DFT results

Compound; Symmetry; Case; Method; Remark; Result
Co1 Si1; P213; free-standing 1.75 nm thick (100) film, 32 atomic layers, both faces Co/Si-terminated and cut 0.87 Å above the next Co/Si layer, with 5.2 H atoms/nm² adsorbed in an ordered layer on the top face, 300 K, current along the more conductive in-plane <100> axis, by projection on atomic spheres; r2SCAN; "magnetic here, unlike the bulk, perhaps spuriously; functionals differ widely on its moments"; "relative contribution of atomic layer 18 from the top (silicon) to the ballistic conductance 0.2 %; relative contribution of atomic layer 19 from the top (silicon) to the ballistic conductance 0.2 %; relative contribution of atomic layer 20 from the top (cobalt) to the ballistic conductance 3.1 %; relative contribution of atomic layer 21 from the top (cobalt) to the ballistic conductance 4.7 %; relative contribution of atomic layer 22 from the top (silicon) to the ballistic conductance 0.3 %; relative contribution of atomic layer 23 from the top (silicon) to the ballistic conductance 0.3 %"
Al3 Pd2; P-3m1; free-standing 0.8 nm thick (10-10) film, 7 atomic layers, both faces Al-terminated, 300 K, current along [1-210], by projection on atomic spheres; r2SCAN; -; "relative contribution of atomic layer 1 from the top (aluminum) to the ballistic conductance 4.6 %; ballistic conductance projected onto layer 2 from the top (Al + Pd), normalized to the total 21.0 %; ballistic conductance projected onto layer 3 from the top (Al + Pd), normalized to the total 23.0 %; relative contribution of atomic layer 4 from the top (aluminum) to the ballistic conductance 2.7 %"
Pt1 Si1; Pnma; free-standing 0.95 nm diameter [001] nanowire, 28 atoms per repeat, as Pt14Si14, 300 K, current along the wire, by projection on atomic spheres; r2SCAN; "partly reconstructed from the ideal cut; gapped, so only thermal carriers conduct and the value is very unsure"; G_undercoordinated/G_total (ballistic) 81.0 %
Si2 Ta1; P6222; free-standing 1.13 nm thick (10-11) film, 29 atomic layers, both faces Si-terminated and cut 0.67 Å above the next Si layer, 300 K, current along [1-210], by projection on atomic spheres; r2SCAN; -; "relative contribution of atomic layer 25 from the top (tantalum) to the ballistic conductance 9.2 %; relative contribution of atomic layer 26 from the top (silicon) to the ballistic conductance 1.8 %; relative contribution of atomic layer 27 from the top (silicon) to the ballistic conductance 2.5 %; relative contribution of atomic layer 28 from the top (silicon) to the ballistic conductance 4.2 %; relative contribution of atomic layer 29 from the top (silicon) to the ballistic conductance 1.6 %"
ZrSi2; Cmcm; free-standing 0.99 nm thick (010) film, 6 atomic layers, both faces Si-terminated and cut 2.14 Å above the next Zr layer, 300 K, current along [001], by projection on atomic spheres; r2SCAN; -; "relative contribution of atomic layer 1 from the top (silicon) to the ballistic conductance 23.2 %; relative contribution of atomic layer 2 from the top (zirconium) to the ballistic conductance 23.1 %; relative contribution of atomic layer 3 from the top (silicon) to the ballistic conductance 3.6 %"
Al1 Cu3; Pmmn; free-standing 0.84 nm thick (100) film, with the a axis shorter than b, 4 atomic layers, 300 K, current along [001], by projection on atomic spheres; r2SCAN; -; "ballistic conductance projected onto layer 1 from the top (Al + Cu), normalized to the total 26.2 %; ballistic conductance projected onto layer 2 from the top (Al + Cu), normalized to the total 23.8 %"
Hf1 Si2; Cmcm; free-standing 0.55 nm thick (001) film, 3 atomic layers, 300 K, current along [100], by projection on atomic spheres; r2SCAN; -; "ballistic conductance projected onto layer 1 from the top (Hf + Si), normalized to the total 39.4 %; ballistic conductance projected onto layer 2 from the top (Hf + Si), normalized to the total 21.3 %"
Os2Al3; I4/mmm; free-standing 1.27 nm thick (101) film, 21 atomic layers, both faces Al-terminated and cut 0.59 Å above the next Al layer, 300 K, current along [010], by projection on atomic spheres; r2SCAN; "magnetic here, unlike the bulk, perhaps spuriously; functionals differ widely on its moments"; "relative contribution of atomic layer 1 from the top (aluminum) to the ballistic conductance 0.9 %; relative contribution of atomic layer 2 from the top (aluminum) to the ballistic conductance 1.7 %; relative contribution of atomic layer 3 from the top (osmium) to the ballistic conductance 14.1 %; relative contribution of atomic layer 4 from the top (osmium) to the ballistic conductance 7.9 %; relative contribution of atomic layer 5 from the top (aluminum) to the ballistic conductance 0.9 %; relative contribution of atomic layer 6 from the top (aluminum) to the ballistic conductance 0.5 %"